Computed values

formula & symmetry & system & theory & result \\
\hline
Co$_{3}$Pd & P6$_{3}$/mmc & - & PBEsol+DMFT at 600 K with a fixed double counting & magnetic-ion share of the DMFT DOS at the gap edge where that share is smaller (0 if gapless or if a wide band sets the gap) 0.00 %; mean long-time local moment on cobalt in dynamical mean-field theory 1.10 μB \\
Ca6VO8 & Fm-3m & bands: r2scan, kelvin: 600 & r²SCAN+DMFT on the frontier bands at 600 K & instantaneous local moment √⟨m_z²⟩ from DMFT for the frontier bands 1 μB \\
BaPb$_{2}$Cl$_{6}$ & P$\bar{3}$1m & - & DFT-HSE06 & theoretical energy band gap 4.6 eV \\
hexagonal Li$_{2}$O$_{2}$ & P6$_{3}$/mmc & - & r²SCAN+rVV10 & elastic shear modulus 60 GPa; Young's modulus 146 GPa \\
Li$_{2}$Zn(CO$_{3}$)$_{2}$ & R$\bar{3}$ & - & r²SCAN+rVV10 & formation energy from the elements -1.8 eV/atom \\
K$_{3}$I$_{2}$Br & P$\bar{3}$m1 & - & DFT-HSE06 & theoretical energy band gap 4.9 eV \\
Hf3Fe2Si3 & Cmcm & (010) surface, no spin & DFT-PBEsol & surface energy σ 2.0 J/m2 \\
AgIn$_{3}$P$_{2}$Te$_{2}$ & P$\bar{4}$m2 & - & G0W0@r²SCAN & smallest direct energy gap from single-shot GW with r²SCAN orbitals and eigenvalues 0.72 eV; difference between the direct and fundamental band gaps (G0W0 from r2SCAN) 0.00 eV \\